Computed values

Crystal, Space group, System, Theory, Remark, Result
m-ZrO₂, -, "point defect C_O, charge -1, spin 1/2, on the O site with 4 Zr at a mean 2.21 Å, about C1 symmetry, nucleus: Zr with 6 O at 2.05 to 2.31 Å and 1 C at 2.28 Å, 2.28 Å from the atom with the most spin", PBEsol on HSE06 geometries, this charge is never the stable one; the isotropic part is numerically unsure by about 3 MHz; the isotropic part lacks core polarization, a_iso(⁹¹Zr) -64.4 MHz
gas-phase dissociative electron attachment e⁻ + PCl2(NHMe) → PCl(NHMe)⁻ + Cl, -, -, CCSD(T)//ωB97X-D3(BJ), not checked against measurements, thermodynamic energy threshold E_thr at 0 K 2.22 eV
reaction RuH2(PF3)4(g) + 1/2 [AlCl3]2(g) + 1/2 H2(g) → RuAl(s) + 4 PF3(g) + 3 HCl(g), -, -, CCSD(T) with measured sublimation enthalpies and rev-vdW-DF2's formation energy of the solid, -, ΔHr at 298 K 4.84 eV
gaseous Pd(allyl)2, -, name: bis(allyl)palladium, ωB97M-V//ωB97X-D3(BJ), -, weight of C-centered 2p orbitals in the vertical-ionization hole orbital 96 %; rms radius of the hole orbital for vertical ionization 2.3 angstrom
a shorted capacitor of polar (Pca21) Hf0.5Zr0.5O2 (001) between Ti-ended TiN(111) electrodes, -, "8 cation planes thick, ordered alloy, rock-salt TiN strained to fit the film, abrupt single-domain model, polarization counted from cubic fluorite, with 1 O added for each outermost cation at its top interface, polarized away from the top interface", r²SCAN+rVV10, not checked against measurements; the film became distorted at an interface, zero-field surface-normal polarization of the local structure at mid-thickness (cubic fluorite taken as P = 0) 43.8 μC/cm2; electric displacement D at the film center 41.2 μC/cm2; out-of-plane strain at the film center relative to bulk with the same in-plane lattice parameters 0.3 %; average out-of-plane polar cation–anion displacement in the bulk 0.29 angstrom
W(110) with a terrace F coverage of 3.5 nm⁻², -, "etch step *WOF3 + *F → WOF4(g) (the W is an adatom, and takes F from the terrace), surface unit cell of 1.13 nm²", RPBE//r²SCAN+rVV10, not checked against measurements; a higher saddle may lie on the way, "reaction barrier 1.02 eV; reverse activation barrier relative to an intermediate 0.20 eV; max_(i<j) (Ej − Ei) along the reaction path, including desorption 2.24 eV"
pristine molybdenum (110) surface, -, "one impact of a neutral 25 eV Ar atom, incidence: normal, impact parameters: 0.87 Å (first-layer Mo) and 0.84 Å (Mo, 2.1 Å deep), slab temperature: 0 K, depth origin: topmost host atom, positive downward", r²SCAN molecular dynamics, "one trajectory, not a mean", kinetic energy (KE) of the substrate atoms at a simulation time of 35.2 fs 8.61 eV; kinetic energy (KE) of the substrate atoms at a simulation time of 46.3 fs 9.24 eV; kinetic energy (KE) of the substrate atoms at a simulation time of 68.4 fs 9.02 eV; kinetic energy (KE) of the substrate atoms at a simulation time of 78.3 fs 7.30 eV; kinetic energy (KE) of the substrate atoms at a simulation time of 88 fs 5.76 eV; kinetic energy (KE) of the substrate atoms at a simulation time of 107.4 fs 5.25 eV
amorphous SiO2 with 4.1 OH per nm², -, "surface O atom (bonded to Si, and to Hf of the adsorbate; 0.5 Å below the adsorbate-free surface's top heavy atom; one of 2 alike) beside the adsorbed product of the step O-H* + O-HfBr3* → (O)2HfBr2* + HBr (earlier: HfBr4 binds at O-H and loses Br as HBr), coverage 0.69 per nm²", r²SCAN ΔSCF on r²SCAN+rVV10 geometries, "its lab check passed, but had no case like this; one small patch, and a learned potential made the glass; the surface is metastable, as it has a lower form; the product may have lower forms", O 1s core-electron binding energy (CEBE) from the adsorbate-free substrate's vacuum level on a scale anchored to one measured line 537.54 eV; ΔBE(O 1s) vs. the substrate peak -0.66 eV; O 1s initial-state shift vs. the substrate line -0.13 eV; ΔBE_final(O 1s) vs. substrate peak -0.53 eV
Cl atom elimination from InCl₂(NH₂) upon gas-phase electron capture to leave the InCl(NH₂)⁻ anion, -, -, B2GP-PLYP-D3(BJ)//ωB97X-D3(BJ), not checked against measurements, thermodynamic energy threshold E_thr at 0 K 1.20 eV
amorphous oxide with a metal composition of In:Ga:Zn = 5:1:3, -, "O atom (bonded to 2 In and 1 Ga; to 2 In, 1 Ga and 1 Zn without the defect; 2.41 Å from the defect) at interstitial H (charge -1; as H on metal; nearest metals In at 1.8 Å, Zn at 1.9 Å, In at 2.3 Å, Ga at 2.5 Å and Zn at 3.4 Å)", r2SCAN meta-GGA, "not checked against measurements; a learned potential made the glass; usually not the lowest form at this charge; without the cell's charged background, about 0.2 eV higher per unit of positive charge; with the core hole its sign may differ", "initial-state O 1s core-level binding energy shift relative to the O average in the defect-free film -0.14 eV; O 1s BE shift (initial state only, same atom, defective minus pristine) -0.32 eV"
one H atom captured by and sitting in an O vacancy of amorphous In₂O₃, -, average over 10 sites with 4 In around the site, HSE06 hybrid DFT, a learned potential made the glass; not checked against measurements, "energy of reaction per H for incorporation of H from H₂ gas into the vacancy, q = 0 before and +1 after filling, EF at CBM (negative = exothermic) -0.75 eV"
monoclinic Ga₂O₃, -, "point defect Cᵢ, charge +3, spin 1/2, about Cs symmetry, nucleus: O with 1 C at 1.35 Å and 1 Ga at 1.96 Å, 1.35 Å from the atom with the most spin", DD-PBE0 on HSE06 geometries, this charge is never the stable one, Fermi contact hyperfine coupling a_iso of ¹⁷O -48.6 MHz; ¹⁷O axial hyperfine parameter b with A∥ = a + 2b -11.7 MHz; ¹⁷O CQ -7.22 MHz; Voronoi spin population of the atom 0.066 electrons
gas-phase reaction ZnCl(O2CH) → ZnCl + O2CH, -, -, PBE0-D3(BJ), -, "R(Zn-O_LG) in the reactant, LG = leaving group 2.017 angstrom; overall Wiberg-Mayer bond order between the leaving ligand and the rest of the complex 0.42; sum of Bader atomic charges over the leaving ligand in the reactant -0.66 e; bond snapping energy (electronic, unrelaxed fragments) 435 kJ/mol"
the product complex of the gas-phase ligand exchange MoOCl4 + AlH3 → MoH(O)Cl3 + AlH2Cl, -, singlet, ωB97M-V//ωB97X-D3(BJ) (ωB97X-V for some structures), not checked against measurements, ΔH(298 K) relative to separated reactants -222.4 kJ/mol
CH₃CO(a) → CH₃C(a) + O(a) on the Ni(111) facet, -, -, RPBE//rev-vdW-DF2, -, reaction barrier measured from the adsorbed reactant 1.08 eV
Cu, Fm3̄m, (111) coherent twin boundary, LDA on r²SCAN geometries, not checked against measurements, fault energy per unit area 23.8 mJ/m²
adsorbed CCCCC on Si-terminated tetragonal WSi₂(112), -, -, rev-vdW-DF2, this method missed its lab check; the surface itself rearranges, ΔE_form (ref. CH₄(g) and H₂(g)) 8.39 eV
F_O defect in a-In-Ga-Zn-O with a cation ratio of In:Ga:Zn = 2:3:1, -, "O position with first-shell In at 2.05, 2.08, 2.11 Å in the undefected host, EF at the CB minimum, (1/2)F₂ and (1/2)O₂ as energy references", HSE06 (relaxed in HSE06), a learned potential made the glass; not checked against measurements; one site in one model; the glass itself moved as HSE06 relaxed it, "E_form, charge state +1 -1.25 eV"
gas-phase reaction Hf(CH3O)3Cp + Si(NH2)4 → Hf(CH3O)2(NH2)Cp + Si(NH2)3(OCH3), -, second reactant: a molecular model of an amino group; surface modeled: silicon nitride, PBE0-D3(BJ)//ωB97X-D3(BJ), not checked against measurements, ΔH_rxn at 298 K 24.4 kJ/mol
"3C-SiC:Ge (F-43m, 1.56% of C sites, [Ge] = 7.6×10²⁰ cm⁻³)", -, "periodic charge-neutral doping, pristine r2SCAN lattice constants, SOC not included", LAK on r²SCAN geometries, not checked against measurements; the valence band edge is ill-defined, computed mean energy of the lowest impurity band in the gap (above the valence band edge) 0.06 eV; computed bottom of the lowest impurity band in the gap (above the valence band edge) -0.16 eV; computed top of the lowest impurity band in the gap (above the valence band edge) 0.51 eV; filling of the lowest impurity band in the gap 100 %; share on Ge of the lowest impurity band in the gap 25 %; share on Ge's neighbors of the lowest impurity band in the gap 19 %
otherwise Cl-covered Si(001)-2×1, -, "reaction H2S(g) → SH* + H* (dissociative adsorption) at the two atoms of one dimer (bare Si and bare Si), 2.36 nm² cell", transition-state theory on HSE06-D3(BJ)//r²SCAN+rVV10 with a CCSD(T) cluster correction, r2SCAN+rVV10 missed its lab check on barriers, common logarithm of the rate constant in s⁻¹ for the adsorbed reactant to cross the barrier at 400 °C 10.3; common logarithm of the rate constant in s⁻¹ for the adsorbed reactant to cross the barrier at 600 °C 10.9; common logarithm of the rate constant in s⁻¹ for the adsorbed reactant to cross the barrier at 800 °C 11.2; common logarithm of the rate constant in s⁻¹ for the adsorbed reactant to cross the barrier at 1000 °C 11.5
gaseous Zr(CH2tBu)Cl3, -, name: trichloro(neopentyl)zirconium, ωB97M-V//ωB97X-D3(BJ), not checked against measurements, vertical IP 9.60 eV; adiabatic ionization potential with rearrangement of the cation 8.70 eV; vertical EA 0.75 eV; electron affinity (adiabatic) 1.30 eV; anion vertical detachment energy 1.80 eV
reactant complex for gas-phase oxidative addition of H₂O to RhCl(CO) to give RhH(OH)Cl(CO), -, triplet state, PW6B95-D3(BJ)//ωB97X-D3(BJ), not checked against measurements, ΔH(298 K) relative to separated reactants -54.1 kJ/mol
amorphous In-Ga-Zn oxide (In:Ga:Zn = 4:2:3), -, "96 O atoms, defect-free, quenched sample 4", r2SCAN meta-GGA, such values missed their lab check; a learned potential made the glass, "avg. ¹⁷O QCC magnitude (C_Q, all sites) 3.32 MHz; site-averaged magnitude of the ¹⁷O NMR quadrupolar coupling C_Q (35 sites with 3 metal atoms in the first coordination shell) 4.67 MHz; site-averaged magnitude of the ¹⁷O NMR quadrupolar coupling C_Q (59 sites with 4 metal atoms in the first coordination shell) 2.47 MHz"
the reaction Co(tmeda)(C2H5)Cl* + H* → Co(tmeda)Cl* + C2H6* on Al/Co-terminated CoAl(110), -, tmeda: tetramethylethylenediamine, RPBE//rev-vdW-DF2, this method puts whole depositions too far uphill; the program warned about an electronic state, reaction energy at infinite separation of the adsorbed species -1.40 eV
"Se-vacancy defect in a free-standing WSe₂ monolayer (2H, tensile strain εxx = εyy = 2%)", -, -, r²SCAN+rVV10, -, stable defect charge q (EF = midgap) 0.00 e
CoSi2, Fm-3m, Ag migration by the interstitial mechanism, optB86b-vdW on r²SCAN geometries, not checked against measurements, "energy cost of the true interstitial over the most stable form, where it replaces a host atom on its site 0.51 eV"
adsorbed CH₂CHC on the Si-terminated (011) facet of PtSi (axes chosen so that b < a < c), -, -, rev-vdW-DF2, -, minimum bond length from adsorbed-species carbon to surface silicon 1.80 angstrom; minimum bond length from adsorbed-species carbon to surface platinum 2.23 angstrom; longest C-C bond length in the adsorbate 1.49 angstrom; maximum C-H bond length within the adsorbate 1.11 angstrom
gas-phase dissociative electron attachment e⁻ + AlCpCl2 → AlCpCl + Cl⁻, -, -, B2GP-PLYP-D3(BJ)//ωB97X-D3(BJ), not checked against measurements, thermodynamic energy threshold E_thr at 0 K 1.29 eV
H interstitial in 2:1:3 (In:Ga:Zn) amorphous In-Ga-Zn oxide, -, "162-atom supercell, sample 5, EF at the CBM, referenced to ½H₂", r2SCAN meta-GGA, a learned potential made the glass; not checked against measurements, "formation energy E^f[X^q] of the lowest-energy site, q = +1 -1.53 eV; formation energy at the most stable site in charge state -1 (hydride only at charge -1) 0.67 eV"
3C-SiC, F-43m, Ni on Si's site, HSE06 hybrid DFT, this method missed its lab check, q_min (lowest stable charge state) -1 e
stack of monoclinic HfO2(010) between TiN(001) electrodes with 3.7 more O per nm², -, interface no. 1, DFT (PBEsol), one small model of the interface; the same calculation in HSE06 failed its lab check, barrier for electron emission from the metal Fermi level to the oxide conduction band edge 1.47 eV